Calculated properties

vacant As site near the boundary between HfO2 and GaAs(110) (interface 1 (HfO2 on the upper (110) face of GaAs), 7.1 Å into GaAs, bonded to 4 Ga) was studied in TASK (remark: one site in one model; the same calculation in HSE06 missed its lab check), where its defect effective U parameter centered on charge state +2 equals -0.62 eV, its defect effective U parameter centered on charge state +1 equals 1.32 eV and its defect effective U parameter centered on charge state 0 equals -0.05 eV.
The phosphorus–vacancy complex (P(Si)–Vac(Si)) in 4H-silicon carbide (hexagonal and quasi-cubic Si sites, net spin 3 μB at charge 0 and 2 μB at charge -1, metastable configuration at charge -1) was studied in r2SCAN (remark: the spin is unsure; such barriers missed their lab check, and real ones can be far lower), where its electron capture barrier E_b (classical, CCD, initial charge state q = 0) equals 0.89 eV, its E_b (Marcus), electron capture, q = 0 equals 0.78 eV, its ΔE_b for hole capture, q = -1 (classical, from potential energy curves along the configuration coordinate) equals 1.46 eV and its Marcus activation energy for hole capture by the defect in charge state -1 equals 1.33 eV.